Relaxed structures from a DFT study of interstitial In near the interface of amorphous HfO2 on amorphous InGaZn4O7

They can include metastable forms and reference structures, such as a clean host or a free molecule. Learned potentials proposed many of the starting structures, and made any amorphous part.

A periodic cell (Ga11Hf40In12O157Zn44, net moment 1 μB), relaxed in r2SCAN:
264
Lattice="11 0 0 0 11 0 0 0 26.5684" pbc="T T T"
O 4.428 8.612 0.082
O 10.973 7.121 0.53
O 2.985 6.466 0.618
In 1.489 2.548 0.807
O 9.724 9.504 0.827
O 6.79 8.977 0.883
Zn 0.134 10.817 0.992
Zn 7.353 7.119 1.08
O 1.905 10.002 1.216
O 6.186 5.564 1.274
Zn 5.921 1.806 1.412
O 1.315 4.502 1.445
Zn 2.884 8.38 1.379
O 5.199 10.99 1.481
In 8.002 10.518 1.562
O 10.876 1.592 1.928
Zn 4.441 6.02 1.941
Zn 3.331 0.08 2.042
Zn 10.182 7.937 2.141
O 7.819 1.462 2.251
O 2.633 1.869 2.434
Zn 5.547 9.156 2.472
O 5.41 3.261 2.551
O 8.913 4.134 2.639
Zn 6.943 4.378 2.641
Ga 9.328 2.371 2.695
O 8.433 7.284 2.729
O 4.235 7.823 2.818
Zn 1.481 5.196 3.191
O 7.045 9.99 3.542
O 3.464 5.446 3.575
O 0.116 6.51 3.608
Zn 1.01 1.848 3.669
In 3.732 3.248 3.703
O 10.309 9.18 3.819
O 3.961 10.585 3.901
In 9.04 5.743 4.065
Zn 5.745 0.259 4.307
O 10.055 1.858 4.399
O 1.714 3.548 4.407
Zn 8.234 8.748 4.424
O 2.19 8.379 4.532
O 7.077 4.929 4.561
Ga 3.627 7.082 4.551
Zn 10.18 10.929 4.644
Ga 0.408 7.953 4.72
O 4.991 2.061 4.958
O 1.263 0.298 5.084
Ga 2.75 10.06 5.11
Zn 6.397 3.338 5.327
O 8.294 7.231 5.59
O 5.038 7.464 5.68
O 10.024 4.976 5.818
Zn 9.568 3.072 5.925
Zn 1.021 4.712 5.862
Zn 6.501 6.217 5.979
O 8.922 10.271 6
O 7.825 2.252 6.211
O 2.348 6.14 6.178
O 5.968 10.858 6.326
O 0.082 7.914 6.528
Ga 1.117 1.359 6.626
Ga 7.699 0.456 6.686
Zn 4.637 1.366 6.696
O 5.202 4.566 6.664
Zn 5.38 9.014 6.783
O 3.334 9.54 6.822
O 0.412 3.018 6.899
In 9.422 6.59 7.274
Zn 10.273 9.553 7.312
O 2.802 1.176 7.362
Zn 3.62 5.355 7.426
Zn 2.057 7.738 7.405
O 10.953 0.379 7.696
O 7.44 5.833 7.87
In 6.304 3.937 8.289
O 5.123 2.127 8.421
Ga 2.713 10.536 8.392
O 6.396 8.61 8.487
O 7.788 0.492 8.564
O 1.471 9.185 8.639
Zn 0.587 3.887 8.672
O 10.49 5.472 8.741
O 2.522 4.19 8.846
O 3.44 6.969 8.813
O 9.514 8.423 8.797
In 8.476 2.563 9.099
Zn 3.237 2.393 9.191
Zn 5.771 0.633 9.396
Ga 0.194 0.836 9.475
Zn 4.606 8.425 9.494
O 4.197 10.336 9.539
In 6.758 6.659 9.64
In 7.962 9.644 9.659
O 1.988 0.794 9.813
O 10.502 2.51 9.82
O 5.296 4.987 9.942
In 0.217 8.921 10.233
In 3.164 5.566 10.409
O 10.114 10.698 10.423
Ga 10.235 5.918 10.477
O 8.416 6.221 10.933
O 6.677 0.072 10.979
O 3.992 2.164 11.015
O 7.267 3.119 10.954
O 5.771 7.862 10.968
O 0.543 7.075 11.062
Zn 5.355 3.563 11.343
In 3.456 10.978 11.499
O 10.345 4.521 11.715
O 8.364 9.092 11.693
O 1.667 9.747 11.842
Zn 10.548 2.578 11.885
Zn 8.346 4.444 11.852
O 2.171 4.517 12.01
Zn 7.129 1.555 12.087
O 3.563 6.706 12.225
Zn 2.037 7.936 12.305
Zn 9.46 10.665 12.273
Zn 2.617 2.607 12.365
Zn 6.622 9.842 12.5
Zn 8.261 7.393 12.622
O 4.668 9.578 12.618
O 9.031 1.549 12.681
Ga 5.007 7.724 12.716
O 0.922 1.746 12.945
Zn 0.572 5.35 13.064
O 5.051 4.027 13.215
O 3.776 0.899 13.403
O 6.518 6.92 13.482
Zn 3.352 5.039 13.605
O 8.196 4.196 13.724
Zn 1.108 10.782 13.662
O 1.345 7.025 13.836
O 9.514 6.676 13.924
O 10.241 9.905 13.869
O 6.63 1.829 13.962
Zn 6.406 5.006 14.115
O 7.179 9.495 14.323
Ga 8.363 2.44 14.375
O 2.84 3.115 14.369
Zn 10.764 8.077 14.4
Zn 4.132 10.209 14.536
O 10.887 4.236 14.621
Hf 4.754 2.223 14.67
O 4.532 8.078 14.742
O 2.24 9.575 14.797
Hf 1.015 2.579 14.999
O 9.633 1.593 15.423
Hf 9.284 5.263 15.373
O 3.064 5.665 15.45
Hf 8.792 10.259 15.38
O 1.169 0.714 15.533
Hf 2.592 7.629 15.475
Hf 6.532 7.798 15.566
O 7.287 5.854 15.714
O 4.765 0.655 16.005
O 5.072 3.74 16.058
O 8.516 8.32 16.144
O 8.196 3.618 16.192
O 0.677 7.887 16.22
O 7.568 0.499 16.423
O 10.306 9.955 16.619
O 1.771 3.248 16.784
Hf 1.373 10.228 16.877
O 5.385 6.578 17.036
O 5.912 9.106 16.998
Hf 3.352 4.564 17.128
O 9.822 5.983 17.185
O 2.936 8.775 17.193
Hf 8.766 1.985 17.395
Hf 6.605 4.703 17.433
Hf 10.14 8 17.524
Hf 5.883 0.082 17.607
O 2.007 0.661 18.077
O 10.241 3.456 18.154
Hf 4.492 7.921 18.207
O 10.278 0.963 18.317
O 2.962 6.214 18.267
O 7.312 2.991 18.427
Hf 0.956 2.261 18.518
O 4.891 4.288 18.506
O 0.345 9.388 18.683
O 7.687 5.844 18.785
O 7.652 0.464 18.869
O 8.744 8.696 18.904
O 4.796 9.894 18.94
O 5.138 1.497 19.172
O 2.36 3.788 19.161
Hf 9.572 5.091 19.219
O 0.308 6.854 19.314
Hf 9.43 10.585 19.601
O 5.657 7.424 19.827
Hf 4.221 3.215 20.085
Hf 1.876 5.665 20.053
Hf 7.686 7.671 20.276
Hf 7.264 2.031 20.377
Hf 1.121 8.763 20.394
O 0.725 1.98 20.522
O 8.683 3.681 20.489
Hf 4.406 10.971 20.531
O 2.815 7.556 20.562
O 2.449 10.297 20.572
O 0.009 4.66 20.715
O 9.058 1.153 20.835
O 9.04 6.423 20.931
O 5.914 3.438 21.105
O 10.938 10.348 21.072
O 3.396 1.654 21.196
O 3.568 4.959 21.176
O 8.398 9.534 21.268
O 6.237 0.489 21.361
Hf 10.129 2.745 21.554
Hf 4.721 7.399 21.668
Hf 1.648 0.694 21.875
O 4.755 9.457 21.878
O 6.755 7.991 22.135
O 10.998 7.993 22.064
O 1.436 5.945 22.296
Hf 10.247 5.899 22.477
O 5.769 5.896 22.604
O 7.795 2.493 22.659
Hf 6.647 10.039 22.696
O 10.876 1.145 22.936
O 1.732 3.211 22.906
Hf 9.935 9.875 22.861
Hf 6.564 4.084 22.976
O 1.692 9.716 23.036
Hf 2.946 4.643 23.118
O 10.322 3.943 23.193
O 8.301 5.488 23.421
O 3.599 7.321 23.352
Hf 1.567 7.704 23.476
O 8.325 10.889 23.547
O 4.644 3.492 23.612
O 2.394 0.978 23.809
O 8.874 8.268 23.763
Hf 7.143 7.081 24.076
O 5.758 0.589 24.186
Hf 0.563 2.449 24.482
O 10.97 6.706 24.465
O 6.104 8.891 24.473
Hf 7.773 1.513 24.631
O 10.815 9.674 24.742
Hf 4.097 1.885 24.828
O 2.472 5.683 24.812
Zn 9.172 4.141 24.9
O 7.221 3.59 24.964
O 9.566 2.098 25.08
Hf 1.891 10.412 25.07
O 5.631 6.098 25.209
O 2.152 8.373 25.304
Hf 3.947 7.143 25.445
O 2.437 2.935 25.547
Hf 9.867 8.104 25.636
O 0.019 4.101 25.727
O 3.721 0.04 25.757
O 8.207 7.002 25.888
O 0.837 0.908 26.008
Hf 5.604 10.182 26.03
O 7.321 0.377 26.279
O 5.151 2.599 26.348
Zn 5.936 4.399 26.251
Hf 1.119 5.66 26.375

A periodic cell (Ga11Hf40In12O157Zn44, charge +3), relaxed in r2SCAN:
264
Lattice="11 0 0 0 11 0 0 0 26.5684" pbc="T T T"
O 4.386 8.641 0.136
O 10.966 7.14 0.535
O 2.958 6.487 0.616
In 1.427 2.517 0.814
O 9.697 9.509 0.839
O 6.771 8.98 0.879
Zn 0.158 10.772 1.009
Zn 7.332 7.123 1.066
O 6.158 5.568 1.296
Zn 5.911 1.834 1.432
O 1.34 4.48 1.436
Zn 2.827 8.36 1.408
O 5.195 0.003 1.542
O 1.821 9.94 1.541
In 7.976 10.528 1.552
Zn 4.407 6.038 1.935
O 10.835 1.55 2.024
Zn 3.326 0.032 2.07
Zn 10.173 7.948 2.131
O 7.767 1.439 2.333
O 2.585 1.814 2.416
Zn 5.53 9.12 2.454
O 8.934 4.115 2.628
Zn 6.989 4.413 2.603
O 5.473 3.247 2.71
O 8.433 7.236 2.738
Ga 9.283 2.341 2.762
O 4.216 7.804 2.869
Zn 1.459 5.19 3.169
In 3.638 3.195 3.598
O 3.446 5.403 3.575
O 0.127 6.513 3.618
O 7.053 9.937 3.553
Zn 0.961 1.784 3.701
O 10.268 9.157 3.852
O 3.968 10.602 3.959
In 9.1 5.693 4.055
Zn 5.773 0.258 4.25
Zn 8.209 8.627 4.343
O 1.661 3.504 4.36
O 9.896 1.835 4.523
O 7.146 4.885 4.6
Ga 3.644 7.019 4.582
O 2.2 8.33 4.644
Ga 0.4 7.959 4.727
Zn 10.132 10.899 4.665
O 4.928 2.038 4.98
O 1.224 0.253 5.148
Zn 5.988 3.565 5.124
Ga 2.751 10.036 5.123
O 8.335 7.187 5.618
O 5.093 7.36 5.679
O 10.094 4.926 5.794
Zn 1.105 4.669 5.854
Zn 6.593 6.169 6.044
Zn 9.617 3.057 6.07
O 9.011 10.283 6.128
O 2.435 6.06 6.226
O 6.045 10.868 6.294
O 0.103 7.889 6.549
Ga 1.115 1.296 6.698
Zn 4.644 1.298 6.694
Zn 5.444 8.976 6.659
Ga 7.736 0.349 6.83
O 5.284 4.497 6.779
O 3.432 9.497 6.813
O 0.513 2.995 6.901
O 8.161 2.244 7.223
In 9.523 6.506 7.233
O 2.826 1.11 7.374
Zn 2.066 7.713 7.355
Zn 10.342 9.54 7.429
Zn 3.703 5.306 7.548
O 7.65 5.502 7.848
O 10.913 0.464 7.873
In 6.526 3.672 8.289
O 6.423 8.328 8.302
O 5.232 2.003 8.421
Ga 2.844 10.464 8.376
O 1.433 9.26 8.548
O 7.695 0.062 8.681
Zn 0.659 3.81 8.672
O 10.579 5.397 8.679
O 3.376 6.939 8.828
O 2.563 4.197 8.942
O 9.561 8.345 8.89
Zn 3.392 2.448 9.233
In 8.892 1.676 9.251
Zn 4.668 8.273 9.386
Zn 5.787 0.525 9.481
In 6.807 6.432 9.502
O 4.3 10.188 9.526
Ga 0.51 0.764 9.64
O 2.273 0.781 9.85
O 5.477 4.84 9.803
In 7.791 9.249 9.769
O 10.74 2.449 9.867
In 0.264 8.877 10.235
O 7.618 3.005 10.294
Ga 10.265 5.876 10.392
O 10.191 10.78 10.438
In 2.638 5.786 10.465
O 8.463 6.187 10.85
O 0.726 6.932 10.832
O 6.001 7.848 10.79
O 6.701 0.147 11.099
O 4.098 2.201 11.058
Zn 5.107 3.827 11.337
In 3.535 10.928 11.502
Zn 8.393 4.319 11.63
O 10.388 4.508 11.647
O 1.665 9.737 11.629
O 8.427 9.093 11.741
Zn 7.088 1.816 11.93
Zn 10.628 2.608 11.953
O 2.167 4.497 12.068
O 3.601 6.8 12.118
Zn 9.463 10.709 12.277
Zn 2.663 2.562 12.407
Ga 5.141 7.712 12.495
O 4.769 9.521 12.526
O 9.004 1.617 12.555
Zn 8.286 7.348 12.574
Zn 2.219 8.165 12.558
Zn 6.674 10.058 12.664
O 0.959 1.671 12.954
Zn 0.506 5.338 13.094
O 5.007 4.107 13.2
O 3.819 0.846 13.379
O 6.539 6.963 13.421
O 8.149 4.171 13.506
Zn 3.289 5.06 13.644
Zn 1.106 10.761 13.689
O 6.607 1.888 13.826
O 9.562 6.619 13.822
O 1.315 6.97 13.789
O 10.247 9.918 13.879
Zn 6.43 5.037 14.031
O 2.36 9.364 14.242
Ga 8.363 2.439 14.32
O 2.825 3.059 14.376
Zn 10.743 8.053 14.386
O 7.178 9.551 14.387
Zn 4.207 10.169 14.52
O 10.851 4.115 14.56
Hf 4.755 2.234 14.672
O 4.583 8.146 14.835
Hf 0.992 2.479 15.045
O 9.706 1.565 15.342
Hf 9.265 5.224 15.283
O 3.038 5.731 15.44
Hf 2.589 7.708 15.434
Hf 8.84 10.27 15.419
O 1.288 0.558 15.548
O 7.268 5.841 15.634
Hf 6.536 7.824 15.568
O 4.79 0.666 15.968
O 8.186 3.557 16.018
O 5.026 3.764 16.033
O 8.572 8.296 16.078
O 0.682 8.06 16.178
O 7.578 0.567 16.358
O 1.74 3.255 16.77
O 10.227 10.008 16.804
O 9.792 5.977 17.031
O 5.41 6.629 17.035
O 5.986 9.139 17.049
Hf 3.302 4.636 17.126
O 2.939 8.967 17.071
Hf 1.308 10.303 17.134
Hf 8.769 2.01 17.352
Hf 6.567 4.755 17.379
Hf 10.147 7.953 17.53
Hf 5.896 0.12 17.589
O 10.197 3.509 18.095
O 1.983 0.779 18.205
O 2.939 6.343 18.225
Hf 4.485 8.001 18.164
O 10.291 1.02 18.335
O 7.317 3.046 18.333
O 4.862 4.37 18.466
Hf 0.9 2.388 18.573
O 7.677 5.9 18.709
O 7.648 0.505 18.809
O 0.403 9.302 18.803
O 8.754 8.702 18.888
O 4.731 9.987 18.914
O 2.313 3.92 19.135
O 0.141 6.664 19.129
O 5.184 1.581 19.173
Hf 9.537 5.133 19.181
Hf 9.396 10.607 19.589
O 5.594 7.488 19.804
Hf 1.779 5.749 20.046
Hf 4.208 3.336 20.075
Hf 7.212 2.08 20.307
Hf 7.645 7.72 20.253
O 8.616 3.714 20.448
Hf 4.401 0.084 20.519
O 0.623 2.116 20.56
O 2.725 7.611 20.594
Hf 1.176 8.967 20.598
O 2.435 10.486 20.622
O 8.977 1.183 20.813
O 10.914 4.713 20.763
O 8.953 6.452 20.929
O 3.375 1.799 21.136
O 5.898 3.498 21.099
O 10.868 10.476 21.095
O 3.519 5.017 21.18
O 8.346 9.571 21.242
O 6.213 0.565 21.38
Hf 9.973 2.792 21.606
Hf 4.681 7.438 21.669
O 4.724 9.515 21.833
Hf 1.617 0.909 21.882
O 6.707 8.03 22.132
O 10.942 8.008 22.064
O 1.385 5.957 22.298
Hf 10.181 5.931 22.46
O 5.726 5.936 22.622
O 7.831 2.572 22.675
Hf 6.594 10.07 22.683
O 1.69 3.172 22.908
O 1.613 9.698 22.941
Hf 9.89 9.927 22.872
O 10.843 1.183 23.004
Hf 6.521 4.121 22.977
Hf 2.885 4.644 23.109
O 10.281 3.982 23.245
O 3.562 7.376 23.35
O 8.247 5.518 23.43
Hf 1.515 7.694 23.493
O 8.271 10.931 23.546
O 4.591 3.526 23.635
O 2.5 0.955 23.747
O 8.819 8.318 23.779
Hf 7.096 7.121 24.076
O 5.697 0.649 24.238
Hf 0.457 2.527 24.522
O 10.928 6.728 24.481
O 6.03 8.933 24.48
Hf 7.728 1.545 24.646
O 10.794 9.693 24.731
O 2.425 5.732 24.795
Hf 4.061 1.922 24.877
Zn 9.087 4.211 24.929
O 7.145 3.606 24.973
Hf 1.853 10.456 24.954
O 9.502 2.135 25.151
O 5.597 6.152 25.236
O 2.144 8.454 25.288
Hf 3.914 7.202 25.443
O 2.341 2.957 25.536
Hf 9.835 8.121 25.634
O 3.64 0.073 25.831
O 10.926 4.147 25.777
O 8.188 6.999 25.886
O 0.81 0.891 26.021
Hf 5.544 10.215 26.051
Zn 5.87 4.44 26.238
O 7.257 0.427 26.313
O 5.054 2.666 26.446
Hf 1.091 5.664 26.379

A periodic cell (Ga11Hf40In12O157Zn44, charge +3), relaxed in r2SCAN:
264
Lattice="11 0 0 0 11 0 0 0 26.5684" pbc="T T T"
O 4.379 8.594 0.083
O 2.925 6.444 0.608
O 10.959 7.098 0.573
In 1.518 2.485 0.811
O 6.777 8.925 0.875
O 9.701 9.471 0.906
Zn 0.137 10.773 0.998
Zn 7.286 7.058 1.052
O 6.141 5.504 1.336
Zn 2.766 8.362 1.258
Zn 5.862 1.756 1.42
O 1.29 4.439 1.435
In 7.96 10.491 1.544
O 5.137 10.938 1.53
O 1.791 9.928 1.572
Zn 4.359 5.959 1.875
O 10.849 1.538 2.005
Zn 10.184 7.937 2.157
Zn 3.295 10.998 2.162
O 7.748 1.379 2.343
Zn 5.513 9.133 2.405
O 2.611 1.817 2.477
O 8.844 4.033 2.551
Ga 9.273 2.277 2.718
O 5.399 3.142 2.692
Zn 6.872 4.308 2.675
O 4.204 7.804 2.722
O 8.442 7.165 2.785
Zn 1.49 5.109 3.17
O 3.423 5.405 3.596
O 7.007 9.885 3.558
Zn 0.955 1.777 3.675
O 0.117 6.408 3.69
In 3.703 3.131 3.778
In 9.091 5.54 3.942
O 10.204 9.092 3.971
O 3.932 10.537 4.044
Ga 3.626 7.132 4.343
Zn 8.174 8.53 4.25
Zn 5.753 0.148 4.382
O 9.897 1.857 4.497
O 1.681 3.461 4.456
O 7.116 4.853 4.626
O 2.15 8.304 4.638
Zn 10.072 10.91 4.694
Ga 0.379 7.867 4.792
O 1.195 0.288 5.132
O 4.998 1.958 5.101
Ga 2.668 10.023 5.194
Zn 6.329 3.293 5.417
O 4.875 7.333 5.659
Zn 0.87 4.659 5.83
O 9.854 4.993 5.831
O 7.807 7.525 5.912
Zn 6.34 6.03 6.019
Zn 9.479 3.04 6.078
O 8.917 10.472 6.206
O 6.115 10.747 6.393
O 2.086 5.951 6.51
Ga 1.161 1.448 6.616
O 10.871 7.824 6.57
Zn 6.558 8.849 6.659
Zn 4.643 1.11 6.803
O 7.711 2.464 6.761
O 5.243 4.463 6.829
O 0.348 3.058 6.924
O 3.133 9.592 6.946
Ga 7.684 0.597 6.998
Zn 3.487 4.966 7.332
In 9.23 6.529 7.277
Zn 4.026 7.865 7.296
O 2.793 1.194 7.439
In 10.238 9.585 7.588
O 0.025 0.512 7.742
O 7.551 5.473 7.982
Zn 1.343 7.143 8.002
O 5.815 8.05 8.265
In 6.474 3.668 8.433
O 5.21 1.965 8.498
Ga 2.531 10.464 8.512
Zn 0.583 3.969 8.702
O 10.799 5.806 8.667
O 9.021 8.321 8.72
O 7.666 0.259 8.801
O 1.077 9.17 8.775
O 2.555 4.128 8.929
O 3.18 7.048 8.871
Zn 3.285 2.326 9.205
Ga 0.173 1.072 9.497
Zn 5.728 0.503 9.645
In 6.744 6.556 9.59
O 4.088 10.282 9.65
O 10.616 2.738 9.85
O 1.953 0.764 9.868
Zn 4.529 8.402 9.886
O 5.325 4.987 9.993
In 7.834 9.484 10.081
O 7.322 3.22 10.418
In 3.292 5.558 10.416
O 10.025 10.955 10.376
Zn 8.212 1.485 10.508
Ga 10.324 6.062 10.451
In 0.1 9.149 10.69
O 8.48 6.206 10.834
O 6.327 8.185 10.869
O 4.024 2.192 11.043
O 0.661 7.187 11.003
O 6.907 0.118 11.181
Zn 5.546 3.439 11.386
In 3.358 0.101 11.588
Zn 8.446 4.365 11.611
O 3.889 7.341 11.573
O 10.477 4.678 11.683
O 9.138 8.946 11.659
Zn 10.758 2.756 11.835
O 1.65 9.853 11.999
O 2.409 4.778 12.147
Zn 2.195 7.98 12.198
O 9.084 1.711 12.34
Zn 2.718 2.776 12.415
Zn 9.445 10.799 12.393
Zn 8.368 7.413 12.575
O 4.793 9.862 12.597
Ga 5.258 8.08 12.669
O 1.021 1.879 12.958
Zn 0.552 5.539 13.109
Zn 6.42 10.9 13.061
O 5.134 4.065 13.189
O 6.616 7.049 13.382
O 3.711 0.997 13.486
O 8.199 4.18 13.518
O 1.491 7.169 13.744
Zn 3.481 5.032 13.808
Zn 1.1 10.937 13.786
O 6.566 1.713 13.861
O 9.659 6.688 13.853
O 10.284 10.027 13.936
Ga 8.296 2.375 13.967
Zn 6.496 5.125 13.966
O 7.241 9.618 14.283
O 2.916 3.208 14.414
Zn 10.806 8.165 14.37
O 10.924 4.289 14.595
O 4.563 8.176 14.6
Zn 4.1 10.312 14.625
Hf 4.802 2.273 14.732
O 2.236 9.742 14.899
Hf 1.094 2.708 15.029
O 9.399 1.563 15.203
Hf 9.282 5.283 15.326
Hf 2.624 7.737 15.441
Hf 8.812 10.313 15.447
O 3.082 5.773 15.519
O 1.025 0.861 15.634
O 7.275 5.91 15.596
Hf 6.57 7.869 15.552
O 4.779 0.702 16.025
O 5.06 3.805 16.061
O 0.694 7.885 16.143
O 8.519 8.332 16.118
O 8.184 3.739 16.154
O 7.579 0.473 16.549
O 10.324 9.956 16.69
O 1.807 3.332 16.819
Hf 1.377 10.28 16.922
O 5.404 6.617 16.995
O 5.898 9.135 16.992
O 9.804 6 17.094
Hf 8.755 2.095 17.24
Hf 3.353 4.66 17.217
O 2.971 8.803 17.167
Hf 6.604 4.731 17.369
Hf 10.203 7.969 17.533
Hf 5.868 0.096 17.68
O 1.978 0.713 18.123
O 10.235 3.504 18.055
Hf 4.511 7.944 18.2
O 10.172 1.012 18.301
O 7.256 2.9 18.317
O 2.99 6.287 18.38
Hf 0.901 2.305 18.526
O 4.904 4.315 18.517
O 7.689 5.838 18.718
O 0.519 9.271 18.658
O 8.818 8.664 18.929
O 7.492 0.311 19.014
O 4.755 9.906 18.978
O 5.115 1.519 19.212
O 2.318 3.843 19.192
Hf 9.569 5.115 19.178
O 0.189 6.696 19.212
Hf 9.333 10.62 19.59
O 5.627 7.411 19.843
Hf 4.194 3.26 20.099
Hf 1.794 5.681 20.116
Hf 7.2 2.013 20.324
Hf 7.666 7.681 20.277
O 8.637 3.638 20.393
O 0.605 2.021 20.514
Hf 1.128 8.87 20.478
Hf 4.381 0.008 20.574
O 2.419 10.381 20.641
O 2.697 7.553 20.719
O 10.918 4.663 20.769
O 8.964 1.134 20.864
O 8.95 6.384 20.942
O 10.851 10.374 21.05
O 5.899 3.445 21.115
O 3.349 1.722 21.173
O 3.523 4.951 21.241
O 8.33 9.521 21.286
O 6.171 0.541 21.455
Hf 9.989 2.754 21.582
Hf 4.69 7.366 21.69
Hf 1.588 0.82 21.872
O 4.743 9.436 21.86
O 10.947 7.937 22.051
O 6.726 7.948 22.152
O 1.376 5.871 22.343
Hf 10.173 5.888 22.481
O 7.835 2.534 22.692
O 5.712 5.885 22.695
Hf 6.628 10.001 22.672
O 1.633 3.084 22.872
Hf 9.921 9.868 22.874
O 10.819 1.112 22.993
Hf 6.504 4.06 22.989
O 1.506 9.684 22.993
Hf 2.846 4.529 23.139
O 10.262 3.927 23.24
O 3.581 7.391 23.385
O 8.246 5.463 23.451
Hf 1.538 7.654 23.454
O 4.579 3.449 23.63
O 8.283 10.863 23.569
O 2.478 0.898 23.75
O 8.856 8.236 23.782
Hf 7.108 7.068 24.096
O 5.691 0.605 24.266
Hf 0.429 2.469 24.518
O 10.957 6.7 24.503
O 6.079 8.896 24.483
Hf 7.729 1.487 24.634
O 2.437 5.676 24.794
O 10.735 9.708 24.803
Hf 4.053 1.847 24.862
Zn 9.066 4.154 24.929
O 7.125 3.546 24.988
Hf 1.817 10.409 24.967
O 9.492 2.082 25.171
O 5.612 6.111 25.294
O 2.098 8.399 25.299
Hf 3.913 7.131 25.424
O 2.332 2.943 25.488
Hf 9.85 8.079 25.641
O 3.622 0.014 25.821
O 10.912 4.117 25.751
O 8.202 6.959 25.915
O 0.824 0.883 26.041
Hf 5.532 10.174 26.023
O 7.232 0.395 26.328
Zn 5.858 4.371 26.256
O 5.002 2.62 26.45
Hf 1.065 5.628 26.356
